First-principles data

We ran r²SCAN+rVV10 on hexagonal AgBa2Li2AsTe2 [No. 194] and found that its bulk modulus is 38 GPa.